| Crystal | Symmetry | Method | Result |
|---|---|---|---|
| Ba2IrPdN | P4/mmm, tetragonal | r²SCAN+rVV10 | absorption of a small sphere in water (400 to 700 nm) 21 μm²/μm³; absorption of a small sphere in water (700 to 1350 nm) 5.9 μm²/μm³ |
| In5Sn2Bi | Pbam, orthorhombic | DFT-r2SCAN | mean Bader basin volume (In) 26.8 Å³; mean Bader basin volume (Sn) 30.7 Å³; mean Bader basin volume (Bi) 36.9 Å³ |